Calculated properties

r2SCAN meta-GGA predicts that Mn5Hg (space group C2/m) has a shear modulus of 49 GPa and a Young's modulus of 122 GPa.

r²SCAN+U gives Mo$_3$O$_5$ (space group No. 2) a formation energy of -1.60 eV/atom.

r²SCAN+rVV10 gives GaNbMoO$_7$ (space group No. 146) a formation energy of -2.33 eV/atom.

r2SCAN meta-GGA gives Ba$_2$Sm$_2$MnFe$_2$ScO$_{11}$ (space group No. 4) a largest altermagnetic splitting of 0.01 eV, a mean altermagnetic splitting of 0.003 eV and a lead of the best altermagnetic order over the best other of 5.4 meV per magnetic atom.

r2SCAN meta-GGA gives Ag$_2$HfGeO$_5$ (space group No. 19) a volume of 13.2 Å³/atom.

r²SCAN+rVV10 predicts that the (100) surface of spinel MgSc2Se4 (space group Fd-3m) has a surface energy of 0.66 J/m2.

r2SCAN meta-GGA predicts that Sr2Y2CP2 (space group P4mm) (remark: the magnetic order is undecided) has a magnetic moment of 0.06 μB/atom.

r2SCAN meta-GGA gives the (10-10) surface of Co2SbTe (space group P-6m2) a surface energy of 0.78 J/m2.

r2SCAN meta-GGA gives Cu$_4$ZnO$_3$ (space group No. 194) a magnetic moment of 0.00 μB/atom.

r2SCAN meta-GGA gives a (10$\bar{1}$1)-oriented surface of Co$_4$GaGe$_3$ (space group No. 146) a surface energy of 1.41 J/m2.

r²SCAN+D4 predicts that orthorhombic CoTe$_2$ has a formation energy of -0.19 eV/atom. Experimentally, it has a formation enthalpy of -19.5 kcal/mol (measured at 603-723 K, corrected to 298 K with estimated heat capacity change, emf cell).

a learned potential, on a structure that the potential relaxed and DFT didn't predicts that LiLaNbO$_4$ (space group No. 2) has a volume by a learned potential, on a structure that it relaxed and DFT didn't of 12.89 Å³ per atom, a formation energy by a learned potential, on a structure that it relaxed and DFT didn't of -3.050 eV per atom and an energy above rivals by a learned potential, on a structure that it relaxed and DFT didn't of 111 meV per atom.